First-principles data

| compound | symmetry | system | method | result | measured |
|---|---|---|---|---|---|
| GaB$_{2}$P$_{3}$ | Cmc2$_{1}$ | - | HSE06@PBE | computed lowest direct band-gap energy E$_{dir}$ 1.231 eV | - |
| Mo$_{2}$VSnS$_{8}$ | P$\bar{6}$m2 | - | PBE+D3(BJ) | total magnetic moment per atom 0.06 μB/atom | - |
| ordered Hf$_{0.25}$Zr$_{0.25}$Ti$_{0.5}$Se$_{2}$ | C222 | - | PET-OMat-S+D3(BJ) (machine-learned potential) | average volume per atom 23.3 Å³ per atom | - |
| Hg$_{4}$PTe$_{2}$Br | Pmm2 | - | PET-MAD-S 1.6 (machine-learned potential) | average volume per atom 33.3 Å³ per atom | - |
| InGaAlSb$_{3}$ | P3m1 | +0.5% biaxial strain in the (0001) plane | DFT-PBE | strain energy per atom 0.442 meV per atom; ⟨σ$_{∥}$⟩ (tension positive) 0.467 GPa | - |
| ordered Ge$_{0.3}$Si$_{0.7}$ | Cm | +2.4% uniaxial strain along [100] | WC | computed E$_{g}$ 0.36 eV | Ge0.3Si0.7 (alloy, amorphous): optical gap = 1.5 eV (film, hydrogenated (a-SiGe:H), Tauc plot) |
| TaTi$_{2}$IrO$_{8}$ | Pmmm | - | DFT (r2SCAN) | density of electronic states g(E) within roughly 0.4 eV on either side of the Fermi level 0.230 states/eV per atom | - |
| LiSbO$_{2}$ | R$\bar{3}$m | - | DFT-PBE | a-axis lattice constant 3.371 angstrom; lattice parameter c 15.73 angstrom; calculated density 5.173 g/cm3; mean nearest-neighbor separation 2.339 angstrom | - |